DFT results

Crystal & Symmetry & Theory & Result \\
\hline
CuPd2Sn & Pmma & r2SCAN & N(E_F) with SOC 0.56 per eV per atom \\
HfZrRh4Zn2 & P4/mmm & r2SCAN & N(E_F) with SOC 0.16 per eV per atom; cohesive energy including spin-orbit coupling 5.32 eV atom⁻¹ \\